Simulation summary

Compound  Case  Theory  Remark  Bader charge of O (with the core hole, counting its charge) [e]  Adsorbate's gain of Bader electrons with the core hole (which overstates the charge transfer)
α-cristobalite SiO2(101) slab with single (Q3) silanols at a coverage of 4.9 nm⁻²  O atom (in C7H12HfNO2; bonded to H, O and Hf; donating an H bond to O) of the adsorbed product of the step O-Hf(C5H5)(NMe2)2* + H2O2 → O-Hf(C5H5)(NMe2)(OOH)* + HNMe2 (earlier: HfCp(NMe2)3 binds at O-H and loses NMe2 as HNMe2), at a coverage of 0.61/nm²  r²SCAN on r²SCAN+rVV10 geometries  the product may have lower forms; less sure, as electrons probably drifted into a level that the hole pulls down  -0.48  0.11